(Ba, Zr) co-substituted perovskite SrTiO3 (1 Ba on Sr sites and 1 Zr on Ti sites per 8 formula units) (one quasi-random cell, stress-free, space group R3, pseudocubic axes a ≤ b ≤ c, single domain at 0 K and fixed strain) was studied in LDA (remark: the same calculation in r2SCAN+rVV10 missed its lab check; seems to include a switch that may be irreversible; the cell is polar, so this may be a frozen ferroelectric's response; omits the quantum motion that keeps real SrTiO3 non-polar), where its permittivity between fields of ±1 MV/cm (along c) equals 210, its polarization induced by 1 MV/cm (along c, in the stiffer sense) equals 6.62 μC/cm², its energy density stored at 1 MV/cm (along c, in the stiffer sense) equals 2.99 J/cm³, its polarization induced by 1 MV/cm (along c, in the softer sense) equals 30.38 μC/cm² and its energy density stored at 1 MV/cm (along c, in the softer sense) equals 9.77 J/cm³. a (110)-stacked superlattice of MgO and ZnO, both in the sodium chloride structure (2 and 1 cation planes in turn, stress-free, space group Immm, pseudocubic axes a ≤ b, single domain at 0 K and fixed strain) was studied in GGA-PBEsol (remark: not checked against measurements; r2SCAN+rVV10 misses the rise in permittivity seen in real (Be,Mg)O films), where its permittivity between fields of ±1 MV/cm (normal to the layers) equals 13.2, its polarization induced by 1 MV/cm (normal to the layers) equals 1.08 μC/cm² and its energy density stored at 1 MV/cm (normal to the layers) equals 0.54 J/cm³. Bi-substituted CaTiO3 perovskite (2 Bi replacing Ca, 1 Ca vacancy, 8-f.u. cell) (lowest-energy configuration found, zero stress, space group Pm, pseudocubic axes a ≤ b ≤ c, single-domain response at 0 K and constant strain) was studied in LDA (remark: the same calculation in r2SCAN+rVV10 missed its lab check; the perovskite cell's tilts and polarity may come from its cation order; the cell is polar, so this may be a frozen ferroelectric's response; r2SCAN+rVV10 overestimates undoped CaTiO3's permittivity), where its permittivity between fields of ±1 MV/cm (along b) equals 121, its polarization induced by 1 MV/cm (along b, in the stiffer sense) equals 10.50 μC/cm², its energy density stored at 1 MV/cm (along b, in the stiffer sense) equals 4.74 J/cm³, its polarization induced by 1 MV/cm (along b, in the softer sense) equals 10.67 μC/cm² and its energy density stored at 1 MV/cm (along b, in the softer sense) equals 4.84 J/cm³. Within GGA-PBEsol, RP-structured Ca4Ti3O10 ((001) film at +2% biaxial strain, space group Pc, the ideal Ruddlesden-Popper cell's axes a ≤ b, single domain at 0 K and fixed strain) (remark: the same calculation in r2SCAN+rVV10 missed its lab check; the Ruddlesden-Popper cell can't hold tilts that may lower it; the cell is polar, so this may be a frozen ferroelectric's response) is found to have a permittivity between fields of ±1 MV/cm (normal to the film) of 30.9, a polarization induced by 1 MV/cm (normal to the film, in the stiffer sense) of 2.62 μC/cm² and an energy density stored at 1 MV/cm (normal to the film, in the stiffer sense) of 1.31 J/cm³. Within GGA-PBEsol, a rutile TiO2 supercell (16 formula units) with 1 Ga and 1 V substituting for Ti atoms (lowest-energy configuration found, relaxed at zero stress, space group Cm, ideal rutile axes a ≤ b, single domain, clamped, 0 K) (remark: the same calculation in r2SCAN+rVV10 missed its lab check; the cell is polar, so this may be a frozen ferroelectric's response; undoped rutile TiO2 comes out much too soft) is found to have a permittivity between fields of ±1 MV/cm (along c) of 217, a polarization induced by 1 MV/cm (along c, in the stiffer sense) of 17.63 μC/cm², an energy density stored at 1 MV/cm (along c, in the stiffer sense) of 8.34 J/cm³, a polarization induced by 1 MV/cm (along c, in the softer sense) of 20.70 μC/cm² and an energy density stored at 1 MV/cm (along c, in the softer sense) of 8.17 J/cm³. Within r2SCAN+rVV10 with PBEsol's Born charges and ε∞, BaTiO3 perovskite (1 Ca_Ti + 1 O vacancy per 8 f.u.) (stress-free P1 cell, most stable ordering found, pseudocubic frame with a ≤ b ≤ c, single-domain state at 0 K, strain held fixed) (remark: this method missed its lab check; functionals give different space groups; the cell is polar, so this may be a frozen ferroelectric's response) is found to have a permittivity between fields of ±1 MV/cm (along a) of 114, a polarization induced by 1 MV/cm (along a, in the stiffer sense) of 8.78 μC/cm² and a polarization induced by 1 MV/cm (along a, in the softer sense) of 11.30 μC/cm². perovskite KTaO3 with 1 K replaced by Na in a supercell of 8 formula units (stress-free, space group Pm-3m, pseudocubic axes a ≤ b ≤ c, single domain at 0 K and fixed strain) was studied in r2SCAN+rVV10 with PBEsol's Born charges and ε∞ (remark: this method missed its lab check; the soft mode is very sensitive to the pseudopotentials), where its permittivity between fields of ±1 MV/cm (along c) equals 146, its polarization induced by 1 MV/cm (along c) equals 12.86 μC/cm² and its energy density stored at 1 MV/cm (along c) equals 5.11 J/cm³.